α-CTa2 by HSE12s => density of states within about 0.4 eV of the Fermi level 0.204 states/eV per atom
Hf4Ir3Mo (space group Fmmm) by SG4 => density of states within about 0.4 eV of the Fermi level 0.439 states/eV per atom
Ba3Au4Al4 (space group I-42m), Sr substituting for Ba, 1 in 9 by DFT-r2SCAN => density of states within about 0.4 eV of the Fermi level 0.609 states/eV per atom
Ag2AlInLa (space group P4/mmm) by DFT-HSE06 => density of states within about 0.4 eV of the Fermi level 0.488 states/eV per atom
NiPTa (space group Pnma) by DFT-PBEsol => density of states within about 0.4 eV of the Fermi level 0.348 states/eV per atom
GeLa8S3Se4 (space group R-3m), Ge_i[0] defect, 32-site supercell by DFT-HSE06 => density of states within about 0.4 eV of the Fermi level 0.357 states/eV per atom
NiS6Ti3 (space group P-31c) by DFT-HSE06 => density of states within about 0.4 eV of the Fermi level 0.289 states/eV per atom
C4Mo3NbTi4 (space group R3m), Ti_Mo[0] defect, 24-site supercell by r²SCAN+D3(BJ)-ATM => density of states within about 0.4 eV of the Fermi level 0.725 states/eV per atom